According to r2SCAN-L, orthorhombic RbBeBr2Cl (Cmc2_1, orthorhombic) has a formation energy referenced to the Cmc21 phases of RbBeCl3 and RbBeBr3 of -1.232 meV/atom.